DFT results

dehydrated amorphous SiO₂ with 1.4 free OH groups per nm² and strained, exposed Si atoms, reaction [C6H6N]* + Ru(tmm)(CO)3 → [C6H6N]Ru(tmm)(CO)2* + CO (Ru(tmm)(CO)3 = tricarbonyl(trimethylenemethane)ruthenium) at a full inhibitor layer of aniline (bound by aniline → C6H6N* + H*; 1.4 per nm²), less one molecule per cell,, surface cell area 1.45 nm², p = 10 Pa | transition-state theory on HSE06-D3(BJ)//r2SCAN+rVV10 (remark: not checked against measurements; an unconfirmed saddle; one patch of a glass that a learned potential made; the slab has a lower form; with estimated vibrations) | log10 of the first-order rate constant for reaction of the adsorbed species, in s⁻¹, at 250 °C -7.5